Calculated properties

Formula	Symmetry	Method	Result
tetragonal YCu6Ge2	P4/mmm, No. 123	r2SCAN	interband ε2 (0.5 eV) 85; interband ε2 (0.75 eV) 42; interband ε2 (1 eV) 27; interband ε2 (1.25 eV) 20; interband ε2 (1.5 eV) 18; interband ε2 (2 eV) 14
tetragonal YZrPd6	P4/mmm, No. 123	r2SCAN	interband ε2 (3 eV) 21; interband ε2 (5 eV) 9.5
Cu2SnSe2S	Cmc21	r2SCAN	interband ε2 (0.5 eV) 5.2; interband ε2 (0.75 eV) 6.1; interband ε2 (1 eV) 8.7; interband ε2 (1.25 eV) 5.0; interband ε2 (1.5 eV) 7.2; interband ε2 (2 eV) 8.9
orthorhombic SrPtZn	Pnma, No. 62	r2SCAN	interband ε2 (3 eV) 11; interband ε2 (5 eV) 3.6